{"compound": "CuAl2", "space_group": "I4/mcm", "system": "diffusion of interstitial I, I kicks out Al and occupies its site en route, highest-energy saddle for three-dimensional diffusion, (4 Cu + 5 Al)-coordinated I, host Al displaced off-site", "method": "r²SCAN", "vibrational energy ħω of I in the fixed host (lower of two modes across the path) [meV]": 13, "vibrational energy ħω of I in the fixed host (higher of two modes across the path) [meV]": 17}
{"compound": "Al3Sc", "space_group": "Pm-3m", "system": "diffusion of interstitial I, between jumps I replaces a lattice Al and forces it out, taken at the rate-limiting saddle for 3D migration, where I adjoins 6 Al and 2 Sc and host Al lies off the regular sites", "method": "r²SCAN", "vibrational energy ħω of I in the fixed host (lower of two modes across the path) [meV]": 16, "vibrational energy ħω of I in the fixed host (higher of two modes across the path) [meV]": 19}